* C2ClNO [P-1], at 1.5 GPa: SCAN+rVV10 calculated E_gap 3.3 eV
* NiCoO2 [R-3m, no. 166]: r2SCAN DOS within ~0.2 eV of E_F 0.202 states/eV per atom, mean magnitude of the group velocity on the Fermi surface 4.104 10⁵ m/s
* CaAg2In [P4/mmm, no. 123]: PET-OMAD-S (machine-learned potential) formation energy per atom -0.2 eV/atom
* TiNb2Mo [Fm-3m, no. 225]: PBEsol+DMFT largest screened d-shell local moment in the paramagnetic phase 0.289 μ_B, instantaneous d-shell moment (maximum over sites) 1.754 μ_B, quasi-particle mass in units of the bare band mass 1.170
* YC3O6H3 [R3m]: MACE-MPA-0 (machine-learned potential) volume per atom 10 Å³ per atom
* BAs (boron arsenide) [P63/mmc, no. 194]: RPA@r2SCAN energy difference ΔE with respect to the zincblende phase 1130 meV per atom
* FeRh3Al2 [P4/mmm], +3% uniaxial strain along [100]: LDA total magnetic moment per atom 0.7 μB per atom
* AlS (aluminum monosulfide) [Fmm2, no. 42]: DD-r2SCANH calculated direct gap E_g,dir 3.967 eV